Computed values

* Cd₅HgS₅Se in P31m, neutral Cd vacancy (next to 4 S), vs. pure elements, 36 atoms/cell: PET-OMat-S (machine-learned potential) E_form 3.5 eV
* SnSi5 in P31m, neutral Si vacancy (site 5 of 5), 36-atom cell, Si-rich: PBE E_form 3.2 eV
* WTiSe₂Te₂ in P-6m2, neutral W-on-Ti antisite defect, vs. pure elements, 24 atoms/cell: rev-vdW-DF2 E_form 1.9 eV
* Co3Sn2S2 in R-3m, neutral S vacancy, 28-atom cell, from the pure elements: MACE-MPA-0 (machine-learned potential) E_form 2.3 eV
* Hf₂Zr₂TiN₅ in C2/m, neutral N vacancy (next to 2 Hf, 1 Ti and 3 Zr), vs. pure elements, 30 atoms/cell: PBEsol E_form 3.5 eV
* gamma-brass Au₅Cd₈, neutral Cd-on-Au antisite defect (13-fold site), Au-rich limit, 26-atom supercell: PBE (remark: doubtful) E_form 0.4 eV
* Pd5CdAs in P4/mmm, neutral Pd-on-As antisite, 28-atom cell, from the pure elements: PBEsol E_form 3.6 eV
* Sc₂Ge₂Te₅ in P-3m1, neutral Ge-on-Te antisite defect (next to 6 Ge), vs. pure elements, 36 atoms/cell: rev-vdW-DF2 (remark: doubtful) E_form 1.2 eV
* CoNiSi₄ in Pmmn, neutral Ni vacancy, vs. pure elements, 24 atoms/cell: PBE E_form 2.4 eV
* Na₂Ti₂Sb₂O in I4/mmm, neutral Na-on-Ti antisite defect, vs. pure elements, 35 atoms/cell: PBEsol E_form 1.7 eV
* hafnium silicate in I4₁/amd, neutral Si-on-Hf antisite defect, vs. pure elements, 36 atoms/cell: LDA (remark: doubtful: it includes the strain energy of another functional's geometry) E_form 7.4 eV
* Cd₂HgS₃ in P3m1, neutral Cd vacancy (site 1 of 4), vs. pure elements, 36 atoms/cell: rSCAN (remark: doubtful: it includes the strain energy of another functional's geometry) E_form 4.2 eV